Calculated properties

## SnPb6S7 (Immm), point defect Sn_{Pb}× (site 3 of 3), 28-atom cell, μi = μi(pure element)
SCAN results
remark: doubtful: it includes the strain energy of another functional's geometry
energy of formation: 0.54 eV

## WTa (P-1), point defect V_{W}× (site 3 of 4), 32-atom host supercell, W-rich regime
DFT-r2SCAN results
energy of formation: 3.93 eV

## CrPtPdNi (F222), neutral Pd-on-Cr antisite, 32-atom cell, from the pure elements
DFT-r2SCAN results
remark: doubtful: it includes the strain energy of another functional's geometry
energy of formation: 0.77 eV

## IrRaNaH6 (F-43m), point defect V_{Ra}×, 36-atom cell, μi = μi(pure element)
DFT-r2SCAN results
energy of formation: 8.37 eV

## ordered In0.4Al0.6P (Cm), point defect V_{Al}× (site 2 of 3), 30-atom cell, μi = μi(pure element)
SevenNet-0 (machine-learned potential) results
energy of formation: 3.85 eV

## ZnRh2Mg2 (P4/mbm), point defect Mg_{Zn}×, 40-atom cell, μi = μi(pure element)
DFT (LDA) results
remark: doubtful: it includes the strain energy of another functional's geometry
energy of formation: 0.13 eV

## Pt8YSr3 (Cm), point defect V_{Pt}× (site 1 of 4), 36-atom cell, μi = μi(pure element)
DFT-HSE06 results
remark: doubtful: it includes the strain energy of another functional's geometry
energy of formation: 2.37 eV

## ordered GaP0.375As0.625 (R3m), point defect V_{As}× (site 3 of 5), 48-atom cell, μi = μi(pure element)
GAM results
remark: doubtful: it includes the strain energy of another functional's geometry
energy of formation: 2.52 eV

## ordered Ga0.375Al0.625As (Pm), point defect V_{As}× (site 5 of 8), 64-atom cell, μi = μi(pure element)
DFT-r2SCAN results
energy of formation: 4.46 eV

## PdAg2O2 (C2/m), point defect V_{Ag}×, 35-atom cell, μi = μi(pure element)
DFT (LDA) results
remark: doubtful: it includes the strain energy of another functional's geometry
energy of formation: 1.13 eV

## NiMnCaP2 (I-4m2), point defect V_{Ca}×, 25-atom cell, μi = μi(pure element)
DFT (LDA) results
remark: doubtful: it includes the strain energy of another functional's geometry
energy of formation: 3.06 eV

## Ta2HfV2C5 (R3m), point defect Va_{C}× (next to 6 Ta), 40-atom cell, μi = μi(pure element)
DFT-r2SCAN results
energy of formation: 0.80 eV